Computed values

1. free-standing HfO2 slab (parent phase: polar orthorhombic Pca21, orientation: (100), cation layers: 4), c as the polar axis, 2 O removed from each side per 25 Å² cell, 2 F added for every O removed: HSE06 on r2SCAN+rVV10 geometries (remark: not checked against measurements) surface energy γ (mean of both faces, relative to the crystal and free HF and H2O at 0 K) -1.1 J/m², excess energy over the bulk monoclinic (P21/c) polymorph and free HF and H2O molecules at 0 K -352.4 meV per cation, parent-crystal ΔE vs. bulk monoclinic (P21/c) 72.4 meV per cation, oxygen-to-fluorine substitution energy of the bare film per O replaced by 2 F (reactant HF, byproduct H2O, negative if favorable) -2.017 eV, size of the vacuum-level shift from one face to the other 0.00 eV, ΔIP vs. bare film (bulk VBM reference, mean of both surfaces) 1.67 eV
2. free-standing ZrO2 slab (parent phase: polar orthorhombic Pca21, orientation: (011), cation layers: 6), polar c axis, F⁻ adsorption on the positive face and F-for-O substitution on the negative face, 1 of each per 38 Å² surface cell: HSE06 on r2SCAN+rVV10 geometries (remark: not checked against measurements) surface energy γ (mean of both faces, relative to the crystal and free HF and H2O at 0 K) 0.8 J/m², excess energy over the bulk monoclinic (P21/c) polymorph and free HF and H2O molecules at 0 K 384.9 meV per cation, parent-crystal ΔE vs. bulk monoclinic (P21/c) 62.7 meV per cation, vacuum level (VL) offset of the +P face with respect to the −P face 2.01 eV
3. a free-standing (001) film of 4 cation layers cut from polar orthorhombic (Pca21) Hf0.5Zr0.5O2, polar axis c, Hf and Zr in alternate planes, with 2 H2O taken up on each face and 1 × (H⁺ taken off on the positive face and H⁺ added on the negative face) per 26 Å² cell: LDA on r2SCAN+rVV10 geometries (remark: not checked against measurements) surface energy γ (mean of both faces, relative to the crystal and free H2O at 0 K) -0.6 J/m², energy measured from the monoclinic (P21/c) bulk and a reservoir of free H2O at 0 K -210.3 meV per cation, parent-crystal ΔE vs. bulk monoclinic (P21/c) 43.9 meV per cation
4. anatase TiO2 (101) (bulk I41/amd, free-standing slab, 3 cation layers), pristine surface: one-shot HSE06 on r2SCAN+rVV10 orbitals and geometries (remark: not checked against measurements) surface energy γ (mean of both faces) 0.6 J/m²
5. unsupported monoclinic θ-Al2O3(001) film (C2/m, 6 cation layers), indexed using lattice parameters 11.8, 2.9 and 5.6 Å, 2×1 simulation cell, 2 NH3 per 34 Å² added to each of the two surfaces: r2SCAN on r2SCAN+rVV10 geometries (remark: not checked against measurements) surface energy γ (mean of both faces, relative to the crystal and free NH3 at 0 K) 0.5 J/m², energy above the bulk α polymorph (corundum, R-3c) plus free NH3 at 0 K 148.0 meV per cation, energy of the crystal that it was cut from relative to the bulk α (corundum, R-3c) phase 54.6 meV per cation, ΔE per adsorbed NH3 with respect to the clean film (negative when adsorption is favored) -2.111 eV
6. ruthenium aluminide (RuAl) [Pm-3m], crystal surface cut parallel to the (4 4 -1) plane, unreconstructed stepped surface with (110) terraces, edge termination favoured by PBEsol at midpoint chemical potentials, minimum coordination number 7 (on Al), Al-enriched by 0.5 atoms per period vs. bulk and terraces: DFT-PBEsol (remark: not checked against measurements) surface energy γ (chemical potentials midway between the pure elements' limits) 2.5 J/m²